Simulation summary

compound	case	functional	remark	result
Ru(0001) (clean surface)	reaction MoO2Cl2 → MoO2Cl* + Cl* at a full inhibitor layer of 3-hexyne (bound by hexyne → C6H9* + ½ H2; 3.2 per nm²), A = 1.57 nm² per cell	r2SCAN+rVV10	not checked against measurements	E(adsorbed products) − E(separated reactants) -0.07 eV
In-Zn-O in the amorphous phase (In:Zn at. ratio 1:1)	Zn atom (with a share of the trapped electrons; neighbours O at 1.95 and 1.96 Å; nearest metal Zn at 2.59 Å; 1.35 Å from the defect) at an O vacancy (charge 0; the missing O was bonded to 1 In and 3 Zn; nearest metals Zn at 1.4 Å, Zn at 1.8 Å, Zn at 1.9 Å, In at 2.3 Å and Zn at 3.0 Å)	HSE06 ΔSCF on r2SCAN geometries	not checked against measurements; a learned potential made the glass	Zn 2p core-level binding energy shift relative to the Zn average in the defect-free film 0.33 eV
adsorbed SiHCl on Si-terminated CoSi2(111)	-	optB88-vdW//rev-vdW-DF2	the same calculation in rev-vdW-DF2 missed its lab check; some starts fell apart, so it may be short-lived	formation energy E_f with respect to gaseous SiH4, HCl and H2 -1.63 eV
isolated neutral Hf–Pt atom pair	most stable electronic state found, E = 0 for the dissociated atoms	scalar-relativistic MP2	not checked against measurements; lacks spin-orbit coupling, which matters here; far from CCSD(T), as second order isn't enough	interaction energy at a separation of 1.6 Å 8.082 eV; interaction energy at a separation of 1.8 Å -2.407 eV; interaction energy at a separation of 2 Å -6.142 eV
non-crystalline In–Ga–Zn oxide with [In]:[Ga]:[Zn] = 4:1:1	O atom (bonded to 3 In and 1 Zn; 3.77 Å from the defect) at interstitial H (charge -1; as a hydroxyl; nearest metals In at 2.6 Å, In at 2.6 Å, Zn at 2.7 Å, In at 2.8 Å and In at 2.8 Å)	LAK on r2SCAN geometries	such values missed their lab check; a learned potential made the glass; metals trap two of the electrons, and in HSE06 such forms are almost never as stable as charge +1	¹⁷O NMR quadrupolar coupling parameter C_Q 2.50 MHz
isolated neutral Mo–Ag atom pair	different orbitals for different spins, lowest state found	scalar-relativistic r2SCAN	-	net number of unpaired spins at a separation of 0.7 Å 3; net number of unpaired spins at a separation of 0.8 Å 5; net number of unpaired spins at a separation of 0.9 Å 3; net number of unpaired spins at a separation of 1 Å 3; net number of unpaired spins at a separation of 1.1 Å 3; net number of unpaired spins at a separation of 1.2 Å 3
gaseous InH2(NEtMe)	-	PBE0-D3(BJ)	-	R(In-H), central atom-ligand 1.709 Å; R(In-N), central atom-ligand 2.025 Å; q(In) of the central atom, IAO 0.64 e; Q_Bader of the central In 1.22 e
gaseous HfCp2⁻	quartet, anion of: bis(cyclopentadienyl)hafnium	ωB97M-V//ωB97X-D3(BJ)	more diffuse functions might bind the anion more	electronic energy of the doublet relative to the quartet 0.15 eV